First-principles data

AgInAt4 [I-4]
functional: HSE06
calculated band-gap energy: 2.40 eV